Simulation summary

r²SCAN molecular dynamics predicts that the recoil ejection of SiCl from the surface of Si0.5Ge0.5(100)-(2×1), with one H on each dimer atom, then modified (H replaced by Cl: 3.3 per nm²) (kick along the outward normal to the group SiCl as a whole, which has 2 Si-Si and 1 Si-Ge bonds to the surface and whose Si lies 2.00 Å below the highest atom, 1.22 nm² cell at 0 K, one trajectory after a recoil of 9.558 eV) has a restoring force on SiCl at 108.08 fs of 0.54 eV/Å and a restoring force on SiCl at 134.48 fs of 0.35 eV/Å.